First-principles data

| crystal | symmetry | case | method | trap depth Ec − Et (+/-) [eV] |
|---|---|---|---|---|
| Bi12SnO20 | I23 | chlorine dopant on an oxygen site (ClO), on the 8c site with fractional coordinates (0.19, 0.19, 0.19) | r2SCAN with HSE06 band edges | 0.40 |